Computed values

## HfF<sub>4</sub>(100) + 1 HfF<sub>4</sub> unit, ligand transfer F* + Hacac → acac* + HF, which hands acac to the added Hf atom (originally bonded to 6 F), 1.52 nm² supercell
r²SCAN+rVV10 results
product-state length of the new O-Hf bond: 2.06 Å